According to r²SCAN+rVV10 with HSE06 band edges, C2/m ZnV2O6(001) on P2/c ScTaO4(010) has a VBO (ZnV₂O₆ − ScTaO₄) of 1.05 eV and a CBO (ZnV₂O₆ − ScTaO₄) of -1.16 eV.
According to r²SCAN+rVV10 with HSE06 band edges, a cubic BP (110)/cubic RuSi (110) stack has a VBO (BP − RuSi) of -0.995 eV and a CBO (BP − RuSi) of 0.259 eV.